When the reaction O-[C6H11]* + HfCl4 → O-HfCl3* + [C6H11]Cl at a full inhibitor layer of 3-hexyne (bound by hexyne + H* → C6H11*; 2.5 per nm²) on amorphous HfO₂ film surface with an areal OH density of 6.7/nm² (1.19 nm² periodic slab, gas held at 10 Pa) is calculated with transition-state theory on HSE06-D3(BJ)//r2SCAN+rVV10 (remark: not checked against measurements; from a constrained structure, not a true saddle; one patch of a glass that a learned potential made; the separated products may be too high; with estimated vibrations), the log10(r_net / s⁻¹) per site at 150 °C, competing reactions neglected is -15.1, the log10(r_net / s⁻¹) per site at 250 °C, competing reactions neglected is -9.7 and the log10(r_net / s⁻¹) per site at 350 °C, competing reactions neglected is -6.8.

When the reaction Hf(OtBu)4 → C16H35HfO4* + H* (by C-H scission; Hf(OtBu)4 = tetrakis(tert-butoxo)hafnium) at a full inhibitor layer of ethanol (bound by EtOH → C2H5O* + ½ H2; 6.7 per nm²) on pristine W(110) (1.48 nm² periodic slab, gas held at 10 Pa) is calculated with transition-state theory on r2SCAN+rVV10 (remark: not checked against measurements; a product has no bond to the surface, and might desorb; an unconfirmed saddle; assumes that the H is carried off; with estimated vibrations), the log10(r_net / s⁻¹) per site at 150 °C, competing reactions neglected is -27.1, the log10(r_net / s⁻¹) per site at 250 °C, competing reactions neglected is -23.3 and the log10(r_net / s⁻¹) per site at 350 °C, competing reactions neglected is -20.7.

We ran transition-state theory on rev-vdW-DF2//r2SCAN+rVV10 on the reaction WF6 → WF5* + F* at a full inhibitor layer of acetic acid (bound by AcOH + OH* → C2H3O2* + H2O; 3.4 per nm²) on amorphous SiO₂ film surface with an areal OH density of 4.1/nm² (1.45 nm² periodic slab, gas held at 10 Pa) (remark: not checked against measurements; one patch of a glass that a learned potential made; other bonds change too; the product can fall back, so it assumes a further step that takes 1 s; the slab has a lower form; with estimated vibrations) and found that its log10(r_net / s⁻¹) per site at 250 °C, competing reactions neglected is -13.5, its log10(r_net / s⁻¹) per site at 400 °C, competing reactions neglected is -13.7 and its log10(r_net / s⁻¹) per site at 550 °C, competing reactions neglected is -13.8.

We ran transition-state theory on optB88-vdW//r2SCAN+rVV10 on the reaction Mo(CO)6 → MoC6O6(NH2)* (in which the surface's Si-N bond parts, with what it took from the surface in brackets) at a full inhibitor layer of pivalic acid (bound by tBuCOOH + NH2* → C5H9O2* + NH3; 3.4 per nm²), less one molecule per cell, on amorphous Si3N4 with 4.3 NH2 and 4.3 NH per nm² (1.16 nm² cell, gas at 10 Pa) (remark: not checked against measurements; its edge-sharing tetrahedra may be unusually reactive; one patch of a glass that a learned potential made; the product can fall back, so it assumes a further step that takes 1 s; the slab has a lower form; with estimated vibrations) and found that its log10(r_net / s⁻¹) per site at 150 °C, competing reactions neglected is -20.4, its log10(r_net / s⁻¹) per site at 250 °C, competing reactions neglected is -18.2 and its log10(r_net / s⁻¹) per site at 350 °C, competing reactions neglected is -17.4.

We ran transition-state theory on optB88-vdW//r2SCAN+rVV10 on the reaction [C4H9S]* + Hf(NMe2)4 → NMe2* + [C4H9S]Hf(NMe2)3 (Hf(NMe2)4 = tetrakis(dimethylamido)hafnium) at a full inhibitor layer of butanethiol (bound by BuSH + OH* → C4H9S* + H2O; 2.7 per nm²), less one molecule per cell, on amorphous TiO₂ film surface with an areal OH density of 4.1/nm² (1.46 nm² periodic slab, gas held at 10 Pa) (remark: not checked against measurements; no saddle was found; one patch of a glass that a learned potential made; the adsorbed product is only the whole precursor, with a bridging ligand; the products lie above the transition state; with estimated vibrations) and found that its log10(r_net / s⁻¹) per site at 150 °C, competing reactions neglected is -1.5, its log10(r_net / s⁻¹) per site at 250 °C, competing reactions neglected is 2.7 and its log10(r_net / s⁻¹) per site at 350 °C, competing reactions neglected is 3.0.

We ran transition-state theory on r2SCAN+rVV10 on the reaction Ru(acac)2(CO)2 → Ru(acac)2(CO)* + CO* (Ru(acac)2(CO)2 = bis(acetylacetonato)dicarbonylruthenium) on bare Ru(0001) (1.57 nm² cell, gas at 10 Pa) (remark: this method missed its lab check on sticking probabilities; the adsorbed molecule has a nearly broken bond; the product can fall back, so it assumes a further step that takes 1 s) and found that its log10(r_net / s⁻¹) per site at 150 °C, competing reactions neglected is 0.8, its log10(r_net / s⁻¹) per site at 250 °C, competing reactions neglected is 0.9, its log10(r_net / s⁻¹) per site at 350 °C, competing reactions neglected is 1.0 and its log10(r_net / s⁻¹) per site at 450 °C, competing reactions neglected is 1.0.

When the reaction AlMe2(OiPr) → AlMe(OiPr)* + Me* (AlMe2(OiPr) = isopropoxodimethylaluminium) at a full inhibitor layer of acetylacetone (enol) (bound by Hacac → C5H7O2* + ½ H2; 2.7 per nm²), less one molecule per cell, on pristine Cu(111) (1.48 nm² periodic slab, gas held at 10 Pa) is calculated with transition-state theory on r2SCAN+rVV10 (remark: not checked against measurements; a lower path may exist; from a constrained structure, not a true saddle; the inhibitors move aside, over an unknown barrier; the product can fall back, so it assumes a further step that takes 1 s; with estimated vibrations), the log10(r_net / s⁻¹) per site at 150 °C, competing reactions neglected is -7.0, the log10(r_net / s⁻¹) per site at 250 °C, competing reactions neglected is -5.7 and the log10(r_net / s⁻¹) per site at 350 °C, competing reactions neglected is -4.9.

We ran transition-state theory on r2SCAN+rVV10 on the reaction O-H* + MoCl5 → O-MoCl4* + HCl at a full inhibitor layer of ethanethiol (bound by EtSH + OH* → C2H5S* + H2O; 4.5 per nm²), less one molecule per cell, on amorphous Al₂O₃ film surface with an areal OH density of 7.2/nm² (1.11 nm² periodic slab, gas held at 10 Pa) (remark: not checked against measurements; one patch of a glass that a learned potential made; the slab has a lower form; with estimated vibrations) and found that its log10(r_net / s⁻¹) per site at 250 °C, competing reactions neglected is 4.1, its log10(r_net / s⁻¹) per site at 400 °C, competing reactions neglected is 3.5 and its log10(r_net / s⁻¹) per site at 550 °C, competing reactions neglected is 2.7.

When the reaction Ru(tmm)(CO)3 → Ru(tmm)(CO)2* + CO* (Ru(tmm)(CO)3 = tricarbonyl(trimethylenemethane)ruthenium) at a full inhibitor layer of butyltrihydroxysilane (bound by Si(nBu)(OH)3 → SiC4H11O3* + ½ H2; 5.6 per nm²), less one molecule per cell, on clean TiN(100) (1.78 nm² periodic slab, gas held at 10 Pa) is calculated with transition-state theory on optB88-vdW//r2SCAN+rVV10 (remark: not checked against measurements; from a constrained structure, not a true saddle; the final products' energy is unknown; with estimated vibrations), the log10(r_net / s⁻¹) per site at 150 °C, competing reactions neglected is -78.5, the log10(r_net / s⁻¹) per site at 250 °C, competing reactions neglected is -64.0 and the log10(r_net / s⁻¹) per site at 350 °C, competing reactions neglected is -54.0.

When the reaction pyridine → C5H4N* + H* (by C-H scission) on wz-CoO(0001) with 5.7 bridging OH nm⁻², as a model of the native oxide on cobalt (1.40 nm² periodic slab, gas held at 10 Pa) is calculated with transition-state theory on r2SCAN+rVV10 (remark: this method missed its lab check on sticking probabilities; a by-product's leaving isn't counted; a lower path may exist; includes a rearrangement of the surface; other bonds change too; the product can fall back, so it assumes a further step that takes 1 s), the log10(r_net / s⁻¹) per site at 150 °C, competing reactions neglected is -5.4, the log10(r_net / s⁻¹) per site at 250 °C, competing reactions neglected is -6.0, the log10(r_net / s⁻¹) per site at 350 °C, competing reactions neglected is -7.1 and the log10(r_net / s⁻¹) per site at 450 °C, competing reactions neglected is -7.8.

When the reaction MoO2Cl2 → MoO2Cl* + Cl* at a full inhibitor layer of hexanethiol (bound by HexSH → C6H13* + S* + ½ H2; 2.6 per nm²) on pristine Mo(110) (1.54 nm² periodic slab, gas held at 10 Pa) is calculated with transition-state theory on rev-vdW-DF2//r2SCAN+rVV10 (remark: not checked against measurements; a higher saddle may lie on the way; from a constrained structure, not a true saddle; the inhibitors move aside, over an unknown barrier; the product can fall back, so it assumes a further step that takes 1 s; with estimated vibrations), the log10(r_net / s⁻¹) per site at 250 °C, competing reactions neglected is 1.7, the log10(r_net / s⁻¹) per site at 400 °C, competing reactions neglected is 1.3 and the log10(r_net / s⁻¹) per site at 550 °C, competing reactions neglected is -0.6.